Simulation summary

Within transition-state theory on HSE06-D3(BJ)//r2SCAN+rVV10, the etch step (*NH)(*O)2SiF + HF(g) + H2O(g) → (*NH)(*O)SiF2 + *OH + H2O(g) (HF breaking the Si-O back bond, with H2O as the proton's relay; NH in place of one of the site's O neighbours) on α-cristobalite SiO2(101) with 4.9 single silanols per nm² (1.63 nm² cell) (remark: r2SCAN+rVV10 missed its lab check on barriers; the products lie above the transition state; this method's largest rise lies between other states) is found to have a log10 k (k in s⁻¹, reaction from the adsorbed state, 25 °C) of -12.1, a log10 k (k in s⁻¹, reaction from the adsorbed state, 250 °C) of -2.0 and a log10 k (k in s⁻¹, reaction from the adsorbed state, 600 °C) of 3.4.